Computed values

compound & space group & system & theory & remark & result \\
\hline
Al3NPAs & Imm2 & under an applied pressure of 2.5 GPa & r²SCAN & without LO-TO splitting & highest-frequency Γ mode without LO–TO splitting 544 cm⁻¹ \\
Zr2TiC & P-6m2 & - & HSE06 & - & average volume per atom 17.1 Å³ per atom \\
Sc2AlN & P63/mmc & - & HSE06 & - & frequency of the lowest Γ-point optical mode (negative values denote imaginary frequencies) 89.26 cm⁻¹ \\
Ta2AgPdAl2 & C2/m & - & r²SCAN & without LO-TO splitting & highest-frequency Γ mode without LO–TO splitting 479 cm⁻¹ \\
Sc3Mn2Zn & P4/mmm & - & HSE06 & doubtful & elastic stiffness coefficient c44 73.69 GPa; Poisson's ratio νH in the Hill approximation 0.231; vL (polycrystal) 5.383 km/s; isotropic aggregate VS 3.183 km/s; Debye temperature ΘD from the average sound velocity 385.5 K \\
NbVCN & P-6m2 & - & AM05 & doubtful: it includes the strain energy of another functional's geometry & E_form -0.75 eV per atom \\
LuAgO & P4/nmm & - & PBEsol & - & average volume per atom 16.9 Å³ per atom \\
strontium hafnium selenide (SrHfSe3) & P-1 & - & PBEsol & - & computed minimum direct band gap 0.155 eV \\
ZnHg4S4Te & I-4 & - & MACE-MPA-0 (machine-learned potential) & - & G_VRH 14.03 GPa; polycrystalline Young's modulus (Hill) 37.86 GPa; elastic stiffness coefficient c11 57.15 GPa; elastic stiffness coefficient c12 29.74 GPa; elastic stiffness coefficient c13 37.07 GPa; elastic stiffness coefficient c33 53.78 GPa \\
TaZrCN & R3m & - & PET-OMAD-S (machine-learned potential) & - & E_form -1.27 eV per atom \\
Hg2GeSiAs4 & I-4 & uniaxial [001] strain of +2%, laterally clamped & PET-OMat-S (machine-learned potential) & - & frequency of the lowest Γ-point optical mode (negative values denote imaginary frequencies) 24.52 cm⁻¹ \\
SrSbO3 & R-3 & - & SevenNet-l3i5 (machine-learned potential) & - & highest Gamma-point phonon wavenumber of the calculated cell 582.7 cm⁻¹ \\
V3CN2 & Amm2 & at the lattice parameters of Ta3CN2 & PBEsol & - & electron-phonon coupling parameter 0.399; electronic mean free path at T = 300 K 3.959 nm \\
Mg2RhAl3 & R-3m & - & r²SCAN & - & average DOS within approximately ±0.4 eV of the Fermi level 0.321 states/eV per atom \\
SrCaZnN2 & I4mm & - & HSE06 & - & computed minimum direct band gap 1.732 eV \\
HfV3C2N2 & Pmmm & - & PBEsol & - & incompressibility 284 GPa \\
BaSF & C2/m & - & RPA@r2SCAN & - & E_form -2.97 eV per atom \\
SrZn2Ga3 & P6/mmm & - & LDA & - & E_form -0.28 eV per atom \\
ScInS2 & P63/mmc & -3% biaxial strain in the (0001) plane & r2SCAN+rVV10 & - & average volume per atom 21.2 Å³ per atom \\
TaNbInC & P-3m1 & - & r²SCAN & - & E_form -0.52 eV per atom \\
VOCl2Br & C2/m & at the lattice parameters of TaOCl2Br & rVV10 & - & frequency of the lowest Γ-point optical mode (negative values denote imaginary frequencies) -621.8 cm⁻¹ \\
KMgCuSe2 & P2/c & - & r²SCAN & - & lattice parameter a 7.437 Å; length of lattice vector b 5.602 Å; unit-cell edge length c 6.637 Å; mass density 3.585 g cm⁻³; mean distance to the closest neighbouring atom 2.552 Å; conventional-cell β 107.4 deg \\
La2CuAgGe2 & P-6m2 & - & r2SCAN+SOC & - & average DOS within approximately ±0.2 eV of the Fermi level 0.256 states/eV per atom \\
LaYCuZn & P4mm & - & HSE06 & - & average volume per atom 24.1 Å³ per atom \\